| Formula | Case | Theory | Remark | Thermodynamic energy threshold E_thr at 0 K [eV] |
|---|---|---|---|---|
| the gas-phase dissociative ionization e⁻ + GeMe(OMe)3 → GeMe(OMe)2⁺ + OCH3 + 2 e⁻ | - | r²SCAN-D4//ωB97X-D3(BJ) | not checked against measurements | 10.32 |
| the gas-phase dissociative ionization e⁻ + In(vinyl) → In⁺ + C2H3 + 2 e⁻ | - | B2GP-PLYP-D3(BJ)//ωB97X-D3(BJ) | not checked against measurements | 8.36 |
| dissociative attachment of a free electron to CCl₂BrI (gas phase, products CCl₂I⁻ and Br) | - | PBE0-D3(BJ)//ωB97X-D3(BJ) | not checked against measurements | 0.10 |
| gas-phase dissociative ionization e⁻ + PtHMe3 → PtHMe2 + CH3⁺ + 2 e⁻ | - | B2GP-PLYP-D3(BJ)//ωB97X-D3(BJ) | not checked against measurements | 11.65 |
| the gas-phase dissociative ionization e⁻ + MeNO2 → CH2NO2⁺ (rearranged) + H + 2 e⁻ | parent molecule: nitromethane | ωB97M-V//ωB97X-D3(BJ) | - | 13.46 |
| O⁻ formation from gaseous COF₂ by electron-induced ion-pair dissociation, leaving CF₂⁺ | - | CCSD(T)//ωB97X-D3(BJ) | not checked against measurements | 16.71 |
| gas-phase DEA reaction CBrI₃ + e⁻ → CI₃ + Br⁻ | - | r²SCAN-D4//ωB97X-D3(BJ) | not checked against measurements | -1.35 |
| gas-phase dissociative electron attachment e⁻ + AlMe(NMe2)2 → AlMe(NMe2) + NMe2⁻ | - | ωB97M-V//ωB97X-D3(BJ) | not checked against measurements | 3.54 |
| F⁻ formation from gaseous GeFBr by electron-induced ion-pair dissociation, leaving GeBr⁺ | - | r²SCAN-D4//ωB97X-D3(BJ) | not checked against measurements | 9.49 |
| gas-phase DEA reaction GeCl₂(NH₂)₂ + e⁻ → GeCl(NH₂)₂ + Cl⁻ | - | ωB97M-V//ωB97X-D3(BJ) | not checked against measurements | 0.53 |
| gas-phase dissociative electron attachment e⁻ + La(SMe)3 → La(SMe)2 + SMe⁻ | - | r²SCAN-D4//ωB97X-D3(BJ) | not checked against measurements | 2.03 |
| electron-impact fragmentation of ZnCl(OCH₂CF₃) gas into a rearranged Zn(OCH₂CF₃)⁺ cation and the atomic anion Cl⁻ | - | B2GP-PLYP-D3(BJ)//ωB97X-D3(BJ) | not checked against measurements | 9.21 |